| formula | symmetry | case | theory | remark | result |
|---|---|---|---|---|---|
| 4H-SiC | P63mc | Be on Si's site, on the 2b site with 4 C neighbours at a mean 1.89 Å | DFT-HSE06 | may be too deep; a lower state may be missing | ZPL position for electron capture by a center of charge -1 2.01 eV; reorganization energy for electron capture by the q = -1 defect 0.67 eV; average phonon energy for electron capture in charge state -1 71 meV; lower bound to the Huang-Rhys S factor for electron capture at a centre in charge state -1 9.4; classical NMP barrier (e⁻ capture, initial charge state -1) 0.67 eV; peak emission energy E_em for electron capture at charge -1 (if radiative) 1.34 eV |
| gaseous GeMeEt | - | name: ethyl(methyl)germanium | ωB97M-V//ωB97X-D3(BJ) | - | proportion of Ge 4p character in the vertically ionised molecular orbital 46 %; proportion of C 2p character in the vertically ionised molecular orbital 22 %; proportion of Ge 4s character in the vertically ionised molecular orbital 18 %; proportion of H 1s character in the vertically ionised molecular orbital 8 %; r.m.s. radius of the orbital that loses an electron on vertical ionisation 1.8 Å |
| wurtzite-type GaN with calcium substituted on 33.3% and tantalum on 16.7% of the cation sites | - | zero external stress, single Ga24Ca16Ta8N48 SQS cell, lowest-lying free (unconstrained) switching path found, 48-f.u. cell | r²SCAN+rVV10 | not checked against measurements | energy barrier for polarization reversal 31.7 meV per formula unit |
| α-cristobalite SiO2(101) with 4.9 Si-H per nm² | - | reaction aniline → NHPh* + H* (by N-H scission, opening one of the surface's Si-O bonds), 1.63 nm² cell | HSE06-D3(BJ)//r²SCAN+rVV10 | not checked against measurements | ΔE, separated reactants → adsorbed products 0.87 eV |
| CH3CHC* → CH2CHC* + H* on Co(0001) | - | - | rev-vdW-DF2 | - | C-H bond length in the transition state (breaking bond) 1.57 Å; TS imaginary mode frequency with a frozen slab (absolute value) 969 cm^-1; transition-state net Bader charge of the adsorbate -0.69 e; zero-point vibrational energy correction to the forward reaction barrier -0.17 eV |
| amorphous SiO2 with one OH group to six Si (modelled as Si36O75H6) | - | reaction Si-OH + HF → Si-F + H2O of one molecule with one Si-OH bond, at one 1.62 Å bond picked for a low transition state, with the attacked Si bonded to 4 O, and the leaving O to 1 H and 1 Si at an angle of 118° to the bond | transition-state theory on r²SCAN+rVV10 | not checked against measurements; the glass is a bond-switching model; the highest of 2 saddles; no tunnelling or back reaction | base-10 logarithm of the ZPE-inclusive rate prefactor in s⁻¹ at 900 °C 12.7 |
| bare (-111)-oriented monoclinic HfO2 surface | - | one impact of a neutral 35 eV Ar atom, incident along the normal, aimed at a point 0.1 Å from the middle of the widest gap between the top atoms, on a line that passes 0.30 Å from O 2.0 Å below the top and 1.78 Å from Hf 1.5 Å below the top, slab at 0 K, depths below the host's highest atom, negative above it | r²SCAN molecular dynamics | one trajectory, not a mean | projectile depth d(t = 28.9 fs) 0.78 Å; projectile depth d(t = 39.9 fs) 1.27 Å; projectile depth d(t = 83.1 fs) 0.35 Å; projectile depth d(t = 115.8 fs) -0.93 Å; projectile depth d(t = 130.3 fs) -1.56 Å; projectile depth d(t = 158.8 fs) -2.83 Å |
| HfO2 (Pbcn, SG 60) with indium at 12.5% of cation sites, charge neutrality being kept by oxygen vacancies at 3.12% of oxygen sites | - | 0 GPa, Hf28In4O62 quasirandom supercell, single configuration | r²SCAN+rVV10 | - | average effective coordination number of In 5.2; mean bond length at In sites 2.121 Å; average effective coordination number of Hf 5.7; mean bond length at Hf sites 2.076 Å; average effective coordination number of O 2.9; mean bond length at O sites 2.082 Å |
| Ru(0001) with 1 ML of H in fcc sites | - | O atom (bonded to Ru; one of 2 alike) of intact adsorbed RuO4, areal coverage of 0.99 per square nanometer | r²SCAN on r²SCAN+rVV10 geometries | at best metastable, as a reacted form is lower; a charge-transfer final state, so the main line may lie higher | Bader charge of O with the core hole (hole charge included) -0.51 e; screening electrons gained by the adsorbate with the core hole (Bader count, which overstates charge transfer) 0.91 |
| Ru(EtCp)2 adsorbed on a free monolayer of MoS2 | - | undissociated, 0.72 molecules/nm² | ωB97M-V//r²SCAN+rVV10 | not checked against measurements | energy of adsorption, negative when adsorption is favorable -0.87 eV |
| RhO2* → RhO* + O* on Rh(111) | - | - | harmonic transition-state theory on rev-vdW-DF2 | this method missed its lab check on barriers | log10(k_f/s⁻¹) at 200 °C 10.4; log10(k_f/s⁻¹) at 300 °C 10.9; log10(k_f/s⁻¹) at 400 °C 11.2; log10 k_b (s⁻¹ per site, unit coverages) at 300 °C 11.8 |
| gas-phase reaction MoO2Br2 + SiH(OSiH3)3 → MoO2(Si(OSiH3)3)Br + HBr | - | second reactant: a molecular model of a hydride; surface modeled: silica | transition-state theory with Eckart tunneling on r²SCAN-D4//ωB97X-D3(BJ) | not checked against measurements; another of the model's groups binds in the highest saddle, which may lie too low | common logarithm of the high-pressure limiting rate coefficient in cm³ molecule⁻¹ s⁻¹ at 100 °C -37.8; common logarithm of the high-pressure limiting rate coefficient in cm³ molecule⁻¹ s⁻¹ at 200 °C -33.2; common logarithm of the high-pressure limiting rate coefficient in cm³ molecule⁻¹ s⁻¹ at 300 °C -30.2; common logarithm of the high-pressure limiting rate coefficient in cm³ molecule⁻¹ s⁻¹ at 400 °C -28.0 |
| amorphous AlOF (a-AlOF) | - | reaction Al* + 3 F* + 2 C2H6(g) → Al vacancy + AlF(C2H5)2(g) + 2 HF(g) at a top Al atom (originally bonded to 4 F and 2 O), 1.39 nm² supercell with the surface rebuilt | HSE06-D3(BJ)//r²SCAN+rVV10 | r2SCAN+rVV10 missed its lab check on which materials etch; one site of one small amorphous model | overall reaction energy, normalised to the number of atoms removed 9.02 eV |
| am-InGaZnO4 | - | Ga atom (bonded to 4 O; 3.50 Å from the defect) at interstitial H (charge -1; as H on metal; nearest metals Ga at 1.6 Å, In at 2.1 Å, In at 2.7 Å, Zn at 3.3 Å and In at 3.4 Å) | DFT-r2SCAN | such values missed their lab check; a learned potential made the glass; usually not the lowest form at this charge | ⁷¹Ga NMR quadrupolar coupling parameter C_Q 29.3 MHz; asymmetry η_Q of the quadrupole coupling tensor 0.49 |
| gas-phase reaction Ni(dmp)2 → Ni(dmp) + dmp | - | dmp: 3-dimethylaminopropyl | a collision-limit estimate on ωB97M-V//PBE0-D3(BJ) | not checked against measurements; unsure, as CCSD(T) disagrees | common logarithm of an upper bound on the high-pressure-limit rate constant in s⁻¹ at 200 °C -9.6; common logarithm of an upper bound on the high-pressure-limit rate constant in s⁻¹ at 300 °C -3.9; common logarithm of an upper bound on the high-pressure-limit rate constant in s⁻¹ at 400 °C 0.1 |
| diamond cubic silicon | #227 | C-Zn pair (CSi–ZnSi), total magnetic moment 1 μB for q = -1 and 0 μB for q = -2 | DD-r²SCAN + one-dimensional multiphonon theory with HSE06 coupling | the carrier changes its orbital on the way; from an extrapolated curve; other routes probably dominate; such values missed their lab check badly, and real capture can be far faster | σ_p (direct multiphonon, 300 K, q = -2) 5.3e-19 cm² |
| first transition state in the aqueous cleavage of the Si-N bond of SiF2-NH in the ring SiF2NH(SiH2NH)2 (a cluster model of silicon nitride) by OH⁻ | - | 3 further explicit waters, etchant at 1 mol/L, associative path; at this point: Si-O forms | ωB97M-V/SMD//B3LYP-D4 | - | Wiberg bond index of the Si–N bond to the leaving group 0.76; net atomic charge of the silicon centre from intrinsic atomic orbitals 1.91 e; IAO partial charge of the leaving nitrogen atom -1.21 e; Wiberg bond index of the forming Si–O bond 0.15 |
| reaction Ir(Me-amd)* → Ir* + Me-amd* on Si-terminated IrSi(011) (axes b < a < c) | - | Me-amd: N,N'-dimethylacetamidinate | optB88-vdW//rev-vdW-DF2 | the same calculation in rev-vdW-DF2 missed its lab check | activation energy from the adsorbed reactant 0.82 eV |
| the gas-phase dissociative electron attachment e⁻ + CHF2CH2 → CHF2⁻ + CH2 | - | parent molecule: 2,2-difluoroethyl radical | r²SCAN-D4//ωB97X-D3(BJ) | not checked against measurements | thermochemical threshold E_th(0 K) 3.69 eV |
| aluminum arsenide (AlAs) | #216 | Fe on Al's site at the intrinsic stacking fault on (111), q = 0 | PBEsol on r²SCAN geometries | not checked against measurements | segregation energy at the site closest to the fault plane (negative = bound) 0.001 eV; minimum segregation energy among sites near the fault, negative if attractive -0.016 eV |
| IrAl | Pm-3m | free-standing 1.85 nm diameter [100] nanowire, 60 atoms per repeat, as Al30Ir30 | PBEsol on rescaled r²SCAN geometries | not checked against measurements | energy per atom relative to the bulk crystal at 0 K 0.462 eV per atom; excess energy per unit nominal surface area at 0 K 2.55 J/m^2 |
| gaseous Co(O2CH)2 | - | name: bis(formato)cobalt | ωB97M-V//ωB97X-D3(BJ) | - | ground-state multiplicity 4 |
| Cu substituting for Si at the (112)[1-10] symmetric tilt grain boundary in C11b MoSi2 | - | 1.22 solute atoms per nm² | PBEsol + Landauer transport | the same calculation in r2SCAN missed its lab check on pure metals' clean boundaries; may not be converged; sensitive to the cell, as the crystal has few channels | ΔRA relative to the clean boundary 11.5 fΩ m²; ASR (area-specific resistance) 25.2 fΩ m²; mean probability of electron backscattering at the interface 78.4 %; area-normalized Landauer conductance 0.03114 ×10¹⁵ S/m² |
| an isolated pair of neutral Tc and Ba atoms | - | lowest electronic state found, the interaction energy over the bare nuclei's repulsion | scalar-relativistic r²SCAN | not checked against measurements; r2SCAN's free Tc atom has a configuration that isn't the lowest in CCSD(T) | screening function at an interatomic distance of 1.1 Å 0.00537; screening function at an interatomic distance of 1.2 Å 0.00375; screening function at an interatomic distance of 1.3 Å 0.00259; screening function at an interatomic distance of 1.4 Å 0.00174; screening function at an interatomic distance of 1.5 Å 0.00113; screening function at an interatomic distance of 1.6 Å 0.000707 |
| In-Ga-Zn oxide (amorphous, 1:3:2 metal atomic ratio) | - | O atom (bonded to 2 Ga and 1 Zn at 1.85 to 1.98 Å) (the higher in coupling of 2 such), pristine, quenched model 1 | r²SCAN with semicore states | such values missed their lab check; a learned potential made the glass | ¹⁷O quadrupolar coupling constant C_Q 4.92 MHz |
| B19 MoIr | - | (011) single crystal, in-plane transport perpendicular to [100], fully diffuse surface scattering (p = 0) | r²SCAN + a Boltzmann size-effect model | not checked against measurements; its bulk resistivity comes from a calculation that missed its lab check; the phonons aren't converged | resistivity of a 5 nm wide square wire at 295 K 26.1 μΩ·cm; resistivity of a 10 nm wide square wire at 295 K 18.6 μΩ·cm; resistivity of a 20 nm wide square wire at 295 K 14.9 μΩ·cm |
| aqueous conversion of [Cd(C2H2N3)(H2O)5]⁺ (octahedral, singlet, ligand bound by 1 ring N) to [Cd(C2H2N3)(H2O)4]⁺ (trigonal bipyramidal, singlet, ligand bound by 1 ring N) | - | balanced by liquid water; ligand, in any protonation state: 1,2,4-triazole | LC-ωPBE-D3(BJ)/SMD//B3LYP-D4 with no outer waters | not checked against measurements | ΔG° at 25 °C -1.7 kJ/mol |
| electron-attachment-induced cleavage of vapor-phase CFBrI into neutral CFBr and the atomic iodine anion | - | - | PBE0-D3(BJ)//ωB97X-D3(BJ) | not checked against measurements | thermochemical threshold E_th(0 K) -1.41 eV |
| hydrogenated amorphous silicon carbide (SiC:H) with 42% H (modelled as Si40C44H60) | - | reaction Si-H + H2O → Si-OH + H2 of one molecule with one Si-H bond, at one 1.49 Å bond picked for a low product, with the attacked Si bonded to 1 H and 3 C, and the leaving H to 1 Si | rev-vdW-DF2 on r²SCAN+rVV10 geometries | not checked against measurements; the glass is a bond-switching model | reactant complex energy with respect to the isolated molecule and the empty glass -0.35 eV |
| reaction MoOCl4(g) → Mo(s) + 2 Cl2(g) + 1/2 O2(g) | - | - | ωB97M-V with measured sublimation enthalpies | this method missed its lab check | ΔH_298K for the reaction 5.08 eV |
| gas-phase dissociation ZnMe(hmds) → Zn(hmds) + CH3 | - | hmds: bis(trimethylsilyl)amido | r²SCAN-D4//ωB97X-D3(BJ) | not checked against measurements | bond dissociation energy at 0 K 3.07 eV |
| amorphous In-Ga-Zn oxide (In:Ga:Zn = 10:1:1) | - | O atom (of a hydroxyl; neighbours In at 2.16 Å (which has 6 O), In at 2.16 Å (6 O), Zn at 2.39 Å (5 O); H at 0.985 Å; 0.98 Å from the defect) at interstitial H (charge +1; as a hydroxyl; nearest metals Zn at 2.2 Å, In at 2.5 Å, In at 2.6 Å, In at 2.7 Å and In at 2.9 Å), 1 eV broadening, energy scale calibrated to ZnO's measured peak | r²SCAN with a full core hole | not checked against measurements; a learned potential made the glass | σ_peak (O K-edge absorption, 1st of 2 peaks) 1.26 Mb; O K-edge XANES peak height (absolute cross section, 2nd of 2 peaks) 0.79 Mb |